Calculated properties

## Ru(0001)-(2×2) with 0.25 ML of O in hcp sites, Cl atom (bonded to Si, and to Ru of the surface) of intact adsorbed SiMeCl3, adsorbate coverage of 0.99 per nm²
r2SCAN+rVV10 results
remark: at best metastable, as a reacted form is lower
interatomic distance between bonded Cl and Si atoms: 2.10 Å
adsorbate–surface Cl–Ru bond length: 2.60 Å
height above the topmost non-hydrogen atom of the adsorbate-free surface: 1.4 Å

## gaseous GaCl2(OMe), name: dichloro(methoxo)gallium
binary-encounter-Bethe (BEB) theory on G0W0 levels//ωB97X-D3(BJ) results
remark: not checked against measurements
electron-impact TICS at 100 eV: 13.4 Å²
electron-impact TICS at 200 eV: 11.0 Å²
electron-impact TICS at 500 eV: 6.74 Å²
electron-impact TICS at 1000 eV: 4.20 Å²

## h-boron nitride (P63/mmc), silicon–vacancy complex (Si_B–V_N), at the measured lattice, charge -1, spin 1/2, about C2 symmetry, nucleus: B with 3 N at 1.42 to 1.44 Å, 2.68 Å from the atom with the most spin, mean of 2 alike
PBEsol on HSE06 geometries results
¹¹B Fermi contact term A_iso: 1.79 MHz
axial part b of the boron-11 hyperfine tensor (where A∥ = a + 2b): 1.11 MHz
e²qQ/h for ¹¹B: 3.46 MHz
Voronoi spin population of the atom: 0.016 electrons

## aqueous-phase [Nb(C6H4O2)(C6H5O2)(OH)2(H2O)], distorted octahedral, singlet, ligand bound by 3 phenolic O, protonated at phenolic O; ligand, in any protonation state: catecholate
ωB97M-V/SMD//B3LYP-D4 with no outer waters results
lowest Wiberg bond order from Nb to the ligand's phenolic O: 0.67
highest Wiberg bond order from Nb to the ligand's phenolic O: 0.85
lowest Nb–OH Wiberg bond index: 0.92
highest Wiberg bond index (WBI) between Nb and a hydroxide ligand: 0.95
Wiberg bond index for Nb–O(aqua): 0.25

## CuInP2S6-type monolayer of AgLaP2S6, homogeneous polarization reversal with the lattice held fixed
r2SCAN+rVV10 results
remark: not checked against measurements
Eb for polarization reversal: 120.38 meV per 10-atom cell

## clean m-HfO2(-111), Cl atom (bonded to Al) of intact adsorbed AlCl3, adsorbate coverage of 0.76 per nm²
PBEsol ΔSCF on r2SCAN+rVV10 geometries results
remark: its lab check passed, but had no case like this
Cl 2p3/2 binding energy (referenced to the vacuum level of the adsorbate-free surface, calibrated to one measured line): 204.21 eV

## the reaction SiH3CH3* → SiH2CH3* + H* on Si-terminated CoSi2(111) precovered with 1.8 PF3 per nm², 1.12 nm² cell
harmonic transition-state theory on RPBE//rev-vdW-DF2 results
remark: any barrier to entering the layer is left out
log10 of the reactive sticking probability at 300 °C, assuming no blocking by the layer: -10.2

## the aqueous cleavage of the Si-N bond of Si(NH2)3-NHSiH3 (a cluster model of silicon nitride) by water (helped by H3PO4), 3 further explicit waters, etchant at 1 mol/L, associative path
LC-ωPBE-D3(BJ)/SMD//B3LYP-D4 results
remark: this method missed its lab check
ΔG_TS4 relative to the sum of the isolated reactants (H transfer, T = 25 °C): -40.6 kJ mol⁻¹
G(INT4, adduct) − G(separated reactants) at 25 °C: -51.0 kJ mol⁻¹
Gibbs free energy at 25 °C of the fifth transition structure (breaking Si–N bond) referenced to the infinitely separated reactants: -33.0 kJ mol⁻¹

## the reaction Al(Me-amd)Cl2* → AlCl2* + Me-amd* on Al/Cu-terminated θ-CuAl2(101), Me-amd: N,N'-dimethylacetamidinate
harmonic transition-state theory on rev-vdW-DF2 results
remark: this method missed its lab check on barriers
200 °C forward rate constant, log10(k/s⁻¹): 8.5
300 °C forward rate constant, log10(k/s⁻¹): 9.4
400 °C forward rate constant, log10(k/s⁻¹): 10.1
log10 of the reactive uptake coefficient per gas-surface collision at T = 300 °C: 0.0

## gas-phase proton-transfer reaction SiHCl3 + PH3 → PH2SiHCl2 + HCl
CCSD(T)//ωB97X-D3(BJ) results
H(products) − H(reactants) at 298 K: 71.3 kJ mol⁻¹

## 4H-silicon carbide, chlorine–gallium complex (Cl_C–Ga_Si), lowest-energy configuration for each charge state
HSE06 results
remark: its two charges lie on unlike sites or axes; not checked against measurements
Fermi level above EV at which the stable charge state changes between +2 and +1, for a hydrostatic volume change of -1.5%: 2.202 eV
Fermi level above EV at which the stable charge state changes between +2 and +1, for a hydrostatic volume change of +1.5%: 2.148 eV
defect level E(+2/+1) − Ev, (001) biaxial strain of -2%: 2.240 eV
defect level E(+2/+1) − Ev, (001) biaxial strain of +2%: 1.915 eV
Fermi level above EV at which the stable charge state changes between +2 and +1, for the lowest-energy defect orientation at -1% strain under uniaxial stress along [100]: 2.130 eV
Fermi level above EV at which the stable charge state changes between +2 and +1, for the lowest-energy defect orientation at +1% strain under uniaxial stress along [100]: 2.115 eV

## hydroxylated β-Ga2O3(010) at a terminal OH coverage of 5.8 nm⁻² and a bridging OH coverage of 5.8 nm⁻², Cl atom (in Cl5Si2; bonded to Si; accepting an H bond from O) of the adsorbed product of the step O-H* + Si2Cl6 → O-Si(SiCl3)Cl2* + HCl (SiCl3 = trichlorosilyl), adsorbate coverage of 0.73 per nm²
HSE06 ΔSCF on r2SCAN+rVV10 geometries results
remark: not checked against measurements; the product may have lower forms
ΔBE(Cl 2p3/2) vs. Cl bonded to Si in Si2Cl6(g): -3.12 eV

## N vacancy near the Si3N4/Al0.25Ga0.75N interface, polar faces of Al0.25Ga0.75N, 5.9 Å deep in Al0.25Ga0.75N from interface 2, the N-polar (000-1) face of Al0.25Ga0.75N in contact with Si3N4, coordinated by 2 Al and 2 Ga
TASK results
remark: one site in one model; the same calculation in HSE06 missed its lab check
U_eff (q = 0): 0.39 eV

## amorphous In-Zn mixed oxide with a molar In-to-Zn ratio of 1:5, O atom (bonded to 1 In and 3 Zn; 3.56 Å from the defect) at an O vacancy holding one H (charge +1; as H on metal; the missing O was bonded to 2 In and 2 Zn; nearest metals Zn at 2.0 Å, Zn at 2.0 Å, In at 2.2 Å, In at 2.9 Å and Zn at 3.2 Å)
r²SCAN results
remark: not checked against measurements; a learned potential made the glass; without the cell's charged background, about 0.2 eV higher per unit of positive charge; with the core hole its sign may differ
initial-state ΔBE(O 1s) vs. the O mean in the defect-free film: 0.03 eV
initial-state oxygen 1s core-electron binding energy minus that of the same atom without the defect: 0.01 eV

## Si (Fd-3m), interstitial Pt at the 90° Shockley partial, Burgers vector 1/6⟨112⟩, line along ⟨110⟩, glide plane (111), core structure: glide set, with the single-period reconstruction, one defect per 15.4 Å of line
r²SCAN results
remark: this method missed its lab check; the clean core has a lower form, which was corrected for
dislocation binding energy of the defect with charge 0, positive if attractive: 1.20 eV

## monoclinic ZrO2 (P21/c), Ni on Zr's site, charge -2, spin 1, about C1 symmetry, nucleus: O with 3 Zr at 2.11 to 2.22 Å and 1 Ni at 2.31 Å, 2.31 Å from the atom with the most spin
r2SCAN on HSE06 geometries results
remark: in a test radical the isotropic part was over 25% off the all-electron value
a_iso(¹⁷O): -12.1 MHz
anisotropic part b of the ¹⁷O hyperfine interaction (A∥ = a_iso + 2b): -2.74 MHz